Simulation summary

compound; case; functional; remark; ⁷¹Ga NMR quadrupolar coupling parameter C_Q [MHz]; EFG asymmetry parameter η
amorphous InGaZnO4 generated with a cooling rate of 270 K/ps; "Ga atom (neighbours O at 1.83, 1.84 and 1.89 Å; H at 1.65 Å; nearest metal Ga at 3.06 Å; 1.65 Å from the defect) at an O vacancy holding two H (charge 0; as two H on metals; the missing O was bonded to 1 In, 1 Ga and 2 Zn; nearest metals Ga at 1.9 Å, Zn at 2.1 Å, Zn at 3.1 Å, In at 3.3 Å and In at 3.4 Å)"; DFT (r2SCAN); "such values missed their lab check; a learned potential made the glass; includes a lasting rearrangement of the glass"; 25.3; 0.46